r²SCAN gives an In atom (bonded to 6 O; 3.41 Å from the defect) at interstitial H (charge -1; as H on metal; nearest metals In at 1.9 Å, In at 2.1 Å, In at 2.9 Å, In at 3.3 Å and In at 3.4 Å) in amorphous In2O3 (remark: such values missed their lab check, which had only other elements; a learned potential made the glass; usually not the lowest form at this charge; the sign means little, as η is near 1) a ¹¹⁵In NMR quadrupolar coupling parameter C_Q of -128 MHz and an asymmetry parameter η of the electric field gradient tensor of 0.97.
LAK on r2SCAN geometries predicts that an In atom (bonded to 5 O at 2.06 to 2.32 Å) in amorphous InGaZnO_x (In/Ga/Zn molar ratio 2/3/1) (defect-free, quenched sample 8) (remark: such values missed their lab check, which had only other elements; a learned potential made the glass; the sign means little, as η is near 1) has a ¹¹⁵In NMR quadrupolar coupling parameter C_Q of 176 MHz.
r²SCAN predicts that an In atom (bonded to 6 O; 3.91 Å from the defect) at an O vacancy (charge 0; the missing O was bonded to 3 In and 1 Ga; nearest metals In at 1.5 Å, In at 2.4 Å, Ga at 2.5 Å, In at 2.6 Å and In at 2.8 Å) in amorphous oxide of In and Ga in the atomic ratio 3:1 (remark: such values missed their lab check, which had only other elements; a learned potential made the glass; it may ionize in a larger cell; includes a lasting rearrangement of the glass; the sign means little, as η is near 1) has a ¹¹⁵In NMR quadrupolar coupling parameter C_Q of -164 MHz and an asymmetry parameter η of the electric field gradient tensor of 0.99.
HSE06 on r2SCAN geometries gives an In atom (bonded to 4 O and 1 H; to 5 O without the defect; 1.99 Å from the defect) at an O vacancy with one H 2.5 Å away (charge -1; as H on metal; the missing O was bonded to 4 In; the metals nearest to the vacant site are In at 1.9 Å, In at 2.0 Å, In at 2.0 Å, In at 2.4 Å and In at 3.7 Å) in amorphous InGaZnO_x (In/Ga/Zn molar ratio 4/1/1) (remark: such values missed their lab check, which had only other elements; a learned potential made the glass; the structure isn't a minimum in HSE06; it may ionize in a larger cell; metals trap two of the electrons, and in HSE06 such forms are almost never as stable as charge +1; includes a lasting rearrangement of the glass) a ¹¹⁵In NMR quadrupolar coupling parameter C_Q of 296 MHz.
LAK on r2SCAN geometries predicts that an In atom (with a share of the trapped electrons; neighbours O at 2.12, 2.16, 2.18 and 2.44 Å; nearest metal Ga at 2.70 Å; 1.44 Å from the defect) at an O vacancy with one H 2.9 Å away (charge -1; as H on metal; the missing O was bonded to 2 In, 1 Ga and 1 Zn; the metals nearest to the vacant site are In at 1.4 Å, Ga at 1.7 Å, In at 2.5 Å, Zn at 2.5 Å and In at 3.6 Å) in amorphous InGaZnO_x (In/Ga/Zn molar ratio 3/1/1) (remark: such values missed their lab check, which had only other elements; a learned potential made the glass; metals trap two of the electrons, and in HSE06 such forms are almost never as stable as charge +1) has a ¹¹⁵In NMR quadrupolar coupling parameter C_Q of -225 MHz and an asymmetry parameter η of the electric field gradient tensor of 0.55.
LAK on r2SCAN geometries predicts that an In atom (bonded to 5 O; 3.93 Å from the defect) at interstitial H (charge -1; as H on metal; nearest metals Zn at 1.6 Å, In at 2.0 Å, In at 2.7 Å, Zn at 2.7 Å and Zn at 2.8 Å) in amorphous oxide of In and Zn in the atomic ratio 1:1 (remark: such values missed their lab check, which had only other elements; a learned potential made the glass; usually not the lowest form at this charge; includes a lasting rearrangement of the glass; the sign means little, as η is near 1) has a ¹¹⁵In NMR quadrupolar coupling parameter C_Q of 181 MHz.
LAK on r2SCAN geometries predicts that an In atom (bonded to 5 O; 2.62 Å from the defect) at interstitial H (charge -1; as a hydroxyl; nearest metals Zn at 2.3 Å, Zn at 2.3 Å, Zn at 2.6 Å, In at 2.6 Å and In at 2.6 Å) in amorphous oxide of In and Zn in the atomic ratio 1:5 (remark: such values missed their lab check, which had only other elements; a learned potential made the glass; metals trap two of the electrons, and in HSE06 such forms are almost never as stable as charge +1) has a ¹¹⁵In NMR quadrupolar coupling parameter C_Q of 295 MHz.
r²SCAN gives an In atom (bonded to 5 O; to 6 O without the defect; 2.58 Å from the defect) at an O vacancy holding one H (charge +1; as H on metal; the missing O was bonded to 2 In and 1 Ga; nearest metals Ga at 1.9 Å, In at 2.3 Å, In at 2.6 Å, In at 3.2 Å and In at 3.4 Å) in amorphous In-Ga oxide (In:Ga = 2:1) (remark: such values missed their lab check, which had only other elements; a learned potential made the glass; the sign means little, as η is near 1) a ¹¹⁵In NMR quadrupolar coupling parameter C_Q of 197 MHz and an asymmetry parameter η of the electric field gradient tensor of 0.93.
HSE06 on r2SCAN geometries predicts that an In atom (neighbours O at 2.06, 2.09, 2.17, 2.17 and 2.23 Å; nearest metal In at 3.09 Å; 2.61 Å from the defect) at an O vacancy (charge +2; the missing O was bonded to 3 In and 1 Ga; nearest metals In at 2.4 Å, In at 2.4 Å, Ga at 2.5 Å, In at 2.6 Å and Ga at 3.1 Å) in amorphous oxide of In and Ga in the atomic ratio 1:1 (remark: such values missed their lab check, which had only other elements; a learned potential made the glass; includes a lasting rearrangement of the glass) has a ¹¹⁵In NMR quadrupolar coupling parameter C_Q of 296 MHz and an asymmetry parameter η of the electric field gradient tensor of 0.81.
HSE06 on r2SCAN geometries gives an In atom (bonded to 5 O; 3.92 Å from the defect) at interstitial H (charge +1; as a hydroxyl; nearest metals Zn at 2.4 Å, Zn at 2.4 Å, In at 2.6 Å, Ga at 2.7 Å and In at 2.9 Å) in amorphous InGaZnO_x (In/Ga/Zn molar ratio 5/1/6) (remark: such values missed their lab check, which had only other elements; a learned potential made the glass) a ¹¹⁵In NMR quadrupolar coupling parameter C_Q of -170 MHz.
HSE06 on r2SCAN geometries predicts that an In atom (bonded to 6 O; 3.07 Å from the defect) at interstitial H (charge +1; as a hydroxyl; nearest metals Zn at 2.4 Å, Zn at 2.4 Å, Zn at 2.6 Å, Zn at 2.6 Å and In at 2.6 Å) in amorphous In-Zn oxide (In:Zn = 1:3) (remark: such values missed their lab check, which had only other elements; a learned potential made the glass) has a ¹¹⁵In NMR quadrupolar coupling parameter C_Q of 252 MHz.
r2SCAN with semicore states predicts that an In atom (bonded to 6 O at 2.12 to 2.32 Å) in amorphous InGaZnO_x (In/Ga/Zn molar ratio 2/1/3) (defect-free, quenched sample 7) (remark: such values missed their lab check, which had only other elements; a learned potential made the glass) has a ¹¹⁵In NMR quadrupolar coupling parameter C_Q of 89 MHz.
r²SCAN predicts that an In atom (bonded to 6 O; 3.20 Å from the defect) at an O vacancy with one H 2.7 Å away (charge -1; as H on metal; the missing O was bonded to 1 In and 3 Zn; the metals nearest to the vacant site are In at 1.4 Å, Zn at 2.2 Å, Zn at 2.4 Å, Zn at 3.0 Å and In at 3.2 Å) in amorphous InGaZnO4 (remark: such values missed their lab check, which had only other elements; a learned potential made the glass; metals trap two of the electrons, and in HSE06 such forms are almost never as stable as charge +1; includes a lasting rearrangement of the glass) has a ¹¹⁵In NMR quadrupolar coupling parameter C_Q of -117 MHz and an asymmetry parameter η of the electric field gradient tensor of 0.64.
HSE06 on r2SCAN geometries gives an In atom (bonded to 6 O; 2.84 Å from the defect) at interstitial H (charge +1; as a hydroxyl; nearest metals In at 2.4 Å, In at 2.6 Å, In at 2.7 Å, In at 2.8 Å and In at 3.1 Å) in amorphous InGaZnO_x (In/Ga/Zn molar ratio 10/1/1) (remark: such values missed their lab check, which had only other elements; a learned potential made the glass) a ¹¹⁵In NMR quadrupolar coupling parameter C_Q of 177 MHz.
LAK on r2SCAN geometries gives an In atom (bonded to 6 O; 3.79 Å from the defect) at an O vacancy holding two H (charge 0; as two H on metals; the missing O was bonded to 1 In and 2 Ga; nearest metals Ga at 1.6 Å, Ga at 2.1 Å, In at 2.4 Å, Ga at 3.2 Å and Ga at 3.6 Å) in amorphous oxide of In and Ga in the atomic ratio 1:5 (remark: such values missed their lab check, which had only other elements; a learned potential made the glass) a ¹¹⁵In NMR quadrupolar coupling parameter C_Q of -208 MHz.
HSE06 on r2SCAN geometries gives an In atom (with a share of the trapped electrons; neighbours O at 2.13, 2.13 and 2.18 Å; nearest metal Zn at 3.04 Å; 1.7 Å from the defect) at an O vacancy (charge 0; the missing O was bonded to 2 In, 1 Ga and 1 Zn; nearest metals In at 1.7 Å, Ga at 1.8 Å, Zn at 2.2 Å, In at 2.4 Å and In at 3.4 Å) in amorphous InGaZnO_x (In/Ga/Zn molar ratio 3/2/1) (remark: such values missed their lab check, which had only other elements; a learned potential made the glass) a ¹¹⁵In NMR quadrupolar coupling parameter C_Q of 407 MHz and an asymmetry parameter η of the electric field gradient tensor of 0.15.